First-principles data

crystal; space group; case; functional; remark; result
zircon-type ZrSiO4; -; V_Si–V_O, charge -2; r²SCAN; -; mean Bader charge per atom for 2 O atoms lying 4.6 Å from the defect center -1.51 e
β-Si3N4; -; B_Si; HSE06; -; "shortest B–N bond length, q = 0 1.59 Å; off-center distance of the B dopant, charge state 0 0.09 Å; shortest B–N bond length, q = -1 1.60 Å; off-center distance of the B dopant, charge state -1 0.02 Å"
low-density a-InGaZnO4 model with ρ = 5.53 g·cm⁻³; -; O atom (neighbours Ga at 1.80 Å (which has 4 O), Zn at 2.06 Å (4 O), In at 2.17 Å (6 O)), defect-free, quenched sample 1, 1 eV broadening, energy scale calibrated to ZnO's measured peak; LAK with a full core hole on r²SCAN geometries; "not checked against measurements; a learned potential made the glass"; "O K-edge XAS peak cross-section (1st of 2 peaks) 1.03 Mb; σ_peak (O K-edge, 2nd of 2 peaks) 0.42 Mb"
amorphous SiO2 of low density; -; one CO2 molecule, at one cell's bottleneck, in a ring of 9 Si and 9 O atoms, centred 2.34 Å from the nearest atom of the undisturbed glass, closest contact C to O 2.56 Å, at the transition state; r²SCAN+rVV10; the glass is a bond-switching model; "highest harmonic frequency from the guest-only partial Hessian 2410 cm⁻¹; rigid-host harmonic frequency ω of guest mode 2 (in descending order of frequency) 1350 cm⁻¹; 3rd largest harmonic wavenumber of the guest species with the host immobilized 640 cm⁻¹; harmonic vibrational frequency of the guest's 4th highest mode with the glass atoms frozen 630 cm⁻¹; harmonic vibrational frequency of the guest's 5th highest mode with the glass atoms frozen 270 cm⁻¹; harmonic vibrational frequency of the guest's 6th highest mode with the glass atoms frozen 170 cm⁻¹"
gas-phase dissociation SiH2(NsBu2) → SiH(NsBu2) + H; -; -; ωB97M-V//ωB97X-D3(BJ); not checked against measurements; bond dissociation energy (BDE) at 0 K 2.04 eV
gaseous Ca(dmae)2; -; dmae: 2-dimethylaminoethoxo; PBE0-D3(BJ); -; "dipole moment 4.69 D; energy of the highest-lying occupied molecular orbital -5.81 eV; calculated H-L gap 5.32 eV; zero-point energy (ZPE) 752.8 kJ/mol; standard molar entropy at 298 K 541 J/(mol K); harmonic wavenumber of the strongest infrared band 1168 cm⁻¹"
SiHI2(ads) on CoSi2(110) with Co/Si termination; -; -; r²SCAN+rVV10//rev-vdW-DF2; "the same calculation in rev-vdW-DF2 missed its lab check; some starts fell apart, so it may be short-lived"; ΔE_f (vs. HI(g), SiH4(g), H2(g)) -3.18 eV
Si(110) with adsorbed H covering the rest of the surface; -; gain peak (mostly the Si-H stretch of SiH bonded to three Si) in the infrared difference spectrum (after less before, reacting groups only, field normal to the surface, 20 cm-1 line width) of the step Si2H5* → SiH* + SiH4(g) (at two bonded surface atoms (Si-Si2H5 and Si-H)), 1.3 nm² cell; r²SCAN+rVV10; the product may have lower forms; ν̃_harm 2183 cm⁻¹
the reaction CO* → C* + O* on Mo(110) precovered with 7.1 CO per nm²; -; 1.12 nm² cell; optB88-vdW//rev-vdW-DF2; "the same calculation in rev-vdW-DF2 missed its lab check on clean surfaces' barriers; the barrier may be too high, as the path starts above the reactants' lowest state"; "energy barrier for the surface reaction from the adsorbed initial state 1.24 eV; ΔE_TS relative to the clean surface (gas-phase reference for both) 0.68 eV"
the reaction TaI5* + AlI2* → TaI4* + AlI3* on Al-terminated Al3Ta(110); -; -; optB88-vdW//rev-vdW-DF2; "the same calculation in rev-vdW-DF2 missed its lab check; the top lies below the separated reactants or products"; E_act vs. separately adsorbed reactants -0.10 eV
bare Ru(0001) surface; -; "surface Ru atom (bonded to 9 Ru, and to W of the adsorbate; level with the adsorbate-free surface's top heavy atom) beside the adsorbed product of the step WF6 → WF5* + F*, coverage 0.99 per nm²"; RPBE ΔSCF on r²SCAN+rVV10 geometries; "its lab check passed, but had no case like this; the product may have lower forms"; "Ru 3d5/2 core-level binding energy (CLBE, Fermi-level reference, aligned to one measured peak) 279.81 eV; ruthenium 3d5/2 core-electron binding energy shift (ΔCEBE) from the same level in the substrate -0.18 eV"
pristine Pd(111) surface; -; 0.79 nm² cell; rev-vdW-DF2//r²SCAN+rVV10; r2SCAN+rVV10's magnetism here may be an artefact; vacuum level relative to the Fermi level 5.50 eV
a free-standing (100) film of 12 cation layers cut from polar orthorhombic (Pca21) Hf0.5Zr0.5O2; -; polar axis c, Hf and Zr in alternate planes, bare; r²SCAN+rVV10; this method missed its lab check; "expansion (+) or contraction (−) of the 1–2 cation layer spacing relative to bulk (numbering starts at the face the polarization points toward) 1.1 %; expansion (+) or contraction (−) of the 2–3 cation layer spacing relative to bulk (numbering starts at the face the polarization points toward) 0.8 %; expansion (+) or contraction (−) of the 3–4 cation layer spacing relative to bulk (numbering starts at the face the polarization points toward) 0.3 %; expansion (+) or contraction (−) of the 4–5 cation layer spacing relative to bulk (numbering starts at the face the polarization points toward) 0.2 %; expansion (+) or contraction (−) of the 5–6 cation layer spacing relative to bulk (numbering starts at the face the polarization points toward) 0.1 %; expansion (+) or contraction (−) of the 6–7 cation layer spacing relative to bulk (numbering starts at the face the polarization points toward) 0.1 %"
Si dangling bond (backed by two Ge and one Si) with added S near the interface of HfO2/SiO2 on Si0.75Ge0.25(001) strained to Si; -; 0.6 Å into the Si0.75Ge0.25 from interface 4, the lower (001) face of Si0.75Ge0.25 against SiO2; HSE06; "one site in one model; a metastable level; a lower structure may be missing; the passivant also bonds to other atoms; this method missed its lab check"; thermodynamic charge transition level ε(+1/0) referenced to the Si0.75Ge0.25 valence band maximum 0.23 eV
adsorbed Al(CH3)F2 on Al-terminated Al3Ti(110); -; -; optB88-vdW//rev-vdW-DF2; the same calculation in rev-vdW-DF2 missed its lab check; "energy of adsorption (negative = exothermic) -1.87 eV; formation energy w.r.t. Al(s) + CH4(g) + HF(g) + H2(g) -4.21 eV"
cubic Cu; Fm-3m; H adatom on the (100) surface, unreconstructed, with the step along [011], on the vicinal (9 -1 1) surface with terraces 11.4 Å wide, one H per 7.6 Å of step, with H at the step, bonded to 2 Cu of the step's edge and 2 Cu of the terrace; PBEsol; not checked against measurements; relative energy ΔE with respect to the most favorable terrace site 0.07 eV
the gas-phase dissociative electron attachment e⁻ + CF3CF=CHF → CF3CFCH + F⁻; -; parent molecule: (Z)-1,2,3,3,3-pentafluoropropene; PBE0-D3(BJ)//ωB97X-D3(BJ); not checked against measurements; E_th (thermochemical, 0 K) 1.94 eV
gas-phase reaction HfCp2Cl2 + Si(OH)(CH3)(OSiH3)2 → Hf(OSi(CH3)(OSiH3)2)CpCl2 + CpH; -; "second reactant: a molecular model of a silanol beside a methyl; surface modeled: a low-k organosilicate"; transition-state theory with Eckart tunneling on ωB97M-V//ωB97X-D3(BJ); not checked against measurements; "high-pressure-limit log₁₀(reaction efficiency per collision) at 100 °C -14.0; high-pressure-limit log₁₀(reaction efficiency per collision) at 200 °C -12.8; high-pressure-limit log₁₀(reaction efficiency per collision) at 300 °C -12.0; high-pressure-limit log₁₀(reaction efficiency per collision) at 400 °C -11.4"
amorphous In-Zn-O with In:Zn = 2:1; -; "Zn atom (neighbours O at 2.01, 2.03, 2.12 and 2.25 Å; H at 1.71 Å; nearest metal Zn at 2.88 Å; 1.71 Å from the defect) at an O vacancy holding two H (charge 0; as two H on metals; the missing O was bonded to 2 In and 2 Zn; nearest metals In at 2.1 Å, Zn at 2.2 Å, Zn at 2.3 Å, In at 2.3 Å and Zn at 3.3 Å)"; r²SCAN ΔSCF; "not checked against measurements; a learned potential made the glass"; Zn 2p binding energy relative to the average for zinc in the defect-free film 0.03 eV
uncovered InAs(110) surface; -; reaction MoO2Cl2 → MoO2Cl* + Cl* (dissociative adsorption), 1.57 nm² cell; transition-state theory on rev-vdW-DF2//r²SCAN+rVV10; r2SCAN+rVV10 missed its lab check on barriers; "log10 of the rate constant in s⁻¹ from the adsorbed state at 100 °C 9.8; log10 of the rate constant in s⁻¹ from the adsorbed state at 200 °C 10.3; log10 of the rate constant in s⁻¹ from the adsorbed state at 300 °C 10.7; log10 of the rate constant in s⁻¹ from the adsorbed state at 400 °C 11.0"
gaseous RhCp(CO)(PH3)⁺; -; doublet, cation of: carbonyl(cyclopentadienyl)(phosphine)rhodium; ωB97X-D3(BJ); -; "distance from the Rh centre to the nearest ligand C atom 1.933 Å; longest Rh(center)–C(ligand) distance 2.251 Å; Rh–P distance 2.297 Å; C–Rh–Ct angle (Ct = cyclopentadienyl centroid) 131 degrees; angle between the Rh–C and Rh–P bonds 95 degrees; ∠Cp–Rh–P 129 degrees"
H_i near the Al2O3/GaN(0001) interface; -; 5.1 Å into the amorphous Al2O3 from interface 1, the Ga face, (0001), of GaN against Al2O3, bonded to 1 O at charge +1, bonded to 1 Al at charge -1; HISS; "one site in one model; shallow levels aren't counted; includes a wider rearrangement of the stack"; "q(E_F = E_VBM), GaN 1 e; charge state with the lowest formation energy for E_F at the CBM of GaN -1 e"
the reaction CH3NH* → CH3* + NH* on Al-terminated γ-TiAl(110); -; -; harmonic transition-state theory on r²SCAN+rVV10//rev-vdW-DF2; "the same calculation in rev-vdW-DF2 missed its lab check on barriers; the slab's lower magnetic state isn't used"; "200 °C forward rate constant, log10(k/s⁻¹) -4.5; 300 °C forward rate constant, log10(k/s⁻¹) -1.3; 400 °C forward rate constant, log10(k/s⁻¹) 1.0; log10 of the backward rate constant in site⁻¹ s⁻¹ at 300 °C and unit coverages -7.6"
polar Pca2₁ phase of HfO2 with 6.25 cat.% Cd and compensating vacancies on 3.12% of O sites; -; stress-free, one quasi-random Hf30Cd2O62 cell; r²SCAN+rVV10; -; "cell volume divided by the number of cation sites 33.35 Å³; mean anion polar displacement (fluorite reference) 0.275 Å"
a-HfO2 with a surface OH coverage of 6.7 per nm²; -; "MoCl5 adsorbed on a full inhibitor layer of aniline (bound by aniline + OH* → C6H6N* + H2O; 4.2 per nm²), 1.19 nm² cell"; transition-state theory on r²SCAN+rVV10; "not checked against measurements; one patch of a glass that a learned potential made; the adsorbed precursor is ionized, so this holds only at about one per cell; with estimated vibrations"; "activation energy for molecular desorption from the Arrhenius equation at 400 °C 0.79 eV; lg(A/s⁻¹) for desorption of the undissociated molecule, T = 400 °C 16.5; decadic logarithm of the molecular desorption rate constant in s⁻¹ at 250 °C 8.9; decadic logarithm of the molecular desorption rate constant in s⁻¹ at 400 °C 10.6; decadic logarithm of the molecular desorption rate constant in s⁻¹ at 550 °C 11.7"
2H-MoS2; -; V_S–O_S, 2H polytype, at the measured lattice, charge 0, C3v symmetry, local vibrational mode: the 2nd highest of 2, 2-fold degenerate; PBEsol; may lie within the host's longitudinal optical band; ν_harm 495 cm⁻¹
a 3-atom Mo cluster on bare TiN(100); -; lowest flat-lying form; r²SCAN+rVV10; -; "r_min(Mo-Mo) within the cluster 2.29 Å; distance to the nearest surface N atom 2.01 Å; net atomic charge summed over the cluster, Bader method 0.14 e; net Hirshfeld spin moment of the cluster 1.8 Bohr magnetons; adhesion energy from a single-point free-cluster reference at the supported geometry (positive if bound) 6.29 eV"
polar orthorhombic ZrO2 containing Sn on 3.12% of cation sites and uncompensated V_O on 1.56% of O sites; -; stress-free, one quasi-random Zr31SnO63 cell; HSE06; not checked against measurements; "Hill-averaged bulk modulus 195 GPa; G_H 102 GPa"
gas-phase reaction e + NiHI → NiI + H⁺ + 2e; -; -; ωB97M-V//ωB97X-D3(BJ); not checked against measurements; E_th (thermochemical, 0 K) 15.57 eV
gas-phase reaction Ta(NEt)(OiPr)3 → Ta(NEt)(OH)(OiPr)2 + propene; -; -; CCSD(T)//PBE0-D3(BJ); not checked against measurements; molar enthalpy of reaction, Δ_rH_m, at 298 K 72.9 kJ/mol
zinc-blende InP; F-43m; Si on P's site, in its lowest form at each charge; HSE06; -; triply degenerate eigenvalue of the elastic dipole tensor (q = -1, E_F = E_v, > 0 for dilatation of the crystal) 2.1 eV
periodic stack of TiO2 and SnO2 (110) layers sharing one rutile lattice; -; 1 and 1 cation planes in turn, stress-free, space group Pm, the ideal rutile cell's axes a ≤ b; r²SCAN+rVV10; "not checked against measurements; the cell is polar, so this may be a frozen ferroelectric's response; undoped rutile TiO2 comes out much too soft"; P_ionic from formal oxidation states 17.1 μC/cm²